Within r2SCAN+rVV10, Cu(111) on Si-ended La2SiO5(010) (X1 oxyorthosilicate structure) is found to have an interfacial distance of 1.73 Å.
Within r2SCAN+rVV10, In(101) on YF3(001) (β-YF3 structure) is found to have an interfacial distance of 2.47 Å.
Within r2SCAN+rVV10, V(110) on YF3(111) (β-YF3 structure) is found to have an interfacial distance of 1.89 Å.
Ru(0001) on top of SnO2-ended cubic perovskite-type BaSnO₃(001) was studied in r2SCAN+rVV10, where its interfacial distance equals 2.20 Å.
Within r2SCAN+rVV10, Ag(111) on top of andalusite-type Al₂SiO₅(101) is found to have an interfacial distance of 2.04 Å.
Bi(0001) on top of HfO₂(101) (tetragonal zirconia type) was studied in r2SCAN+rVV10, where its interfacial distance equals 2.55 Å.
Within r2SCAN+rVV10, Ag(001) on top of ZrO₂(101) (tetragonal zirconia type) is found to have an interfacial distance of 2.15 Å.
Within r2SCAN+rVV10, Pb(111) on top of fluorite-type PbF₂(111) is found to have an interfacial distance of 2.82 Å.
Within r2SCAN+rVV10, Ga(010) on top of Al₂O₃(112̄0) (corundum type) is found to have an interfacial distance of 1.78 Å.
Within r2SCAN+rVV10, Nb(110) on top of orthorhombic perovskite-type LaScO₃(001) is found to have an interfacial distance of 1.85 Å.
Cr(110) on LiYF4(112) (scheelite structure) was studied in r2SCAN+rVV10, where its interfacial distance equals 1.80 Å.
Zn(0001) on top of sinoite-type Si₂N₂O(010) was studied in r2SCAN+rVV10, where its interfacial distance equals 2.12 Å.
Within r2SCAN+rVV10, CuAu(101) on top of rhombohedral perovskite-type LaAlO₃(112̄0) is found to have an interfacial distance of 2.15 Å.
Within r2SCAN+rVV10, In(101) on TiO2-ended SrTiO3(001) (cubic perovskite structure) is found to have an interfacial distance of 2.55 Å.
Re(0001) on top of ZrO₂(001) (tetragonal zirconia type) was studied in r2SCAN+rVV10, where its interfacial distance equals 1.74 Å.
Sn(100) on top of olivine-type BeAl₂O₄(100) was studied in r2SCAN+rVV10, where its interfacial distance equals 2.22 Å.
Within r2SCAN+rVV10, RuAl(110) on MoSi2(001) (molybdenum disilicide structure) is found to have an interfacial distance of 1.91 Å.
Within r2SCAN+rVV10, Cu(111) on top of scheelite-type BaWO₄(001) is found to have an interfacial distance of 2.23 Å.
Mo(110) on top of wurtzite-type ZnO(112̄0) was studied in r2SCAN+rVV10, where its interfacial distance equals 1.33 Å.
Ta(110) on top of rock salt-type MgO(110) was studied in r2SCAN+rVV10, where its interfacial distance equals 2.16 Å.
Within r2SCAN+rVV10, In(101) on ZnF2(110) (rutile structure) is found to have an interfacial distance of 2.20 Å.
Ni(001) on top of shcherbinaite-type V₂O₅(001) was studied in r2SCAN+rVV10, where its interfacial distance equals 1.37 Å.
Ni(111) on top of rock salt-type MgO(001) was studied in r2SCAN+rVV10, where its interfacial distance equals 2.41 Å.
Ga(010) on top of orthorhombic perovskite-type YAlO₃(001) was studied in r2SCAN+rVV10, where its interfacial distance equals 1.73 Å.
Within r2SCAN+rVV10, Rh(111) on Ga2O3(010) (β-gallia structure) is found to have an interfacial distance of 1.87 Å.
TiN(001) on top of SiO₂(111) (α-cristobalite type) was studied in r2SCAN+rVV10, where its interfacial distance equals 2.04 Å.
Hf(0001) on top of rock salt-type SrO(001) was studied in r2SCAN+rVV10, where its interfacial distance equals 2.52 Å.
Rh(001) on top of paratellurite-type TeO₂(100) was studied in r2SCAN+rVV10, where its interfacial distance equals 1.71 Å.
Within r2SCAN+rVV10, Sr(001) on top of rutile-type MgF₂(110) is found to have an interfacial distance of 2.22 Å.
Within r2SCAN+rVV10, Cu₃Au(111) on top of scheelite-type BaWO₄(101) is found to have an interfacial distance of 2.54 Å.
Within r2SCAN+rVV10, Au(001) on top of TiO2-ended cubic perovskite-type BaTiO₃(001) is found to have an interfacial distance of 2.44 Å.
Within r2SCAN+rVV10, Rh(001) on ScPO4(100) (zircon structure) is found to have an interfacial distance of 1.96 Å.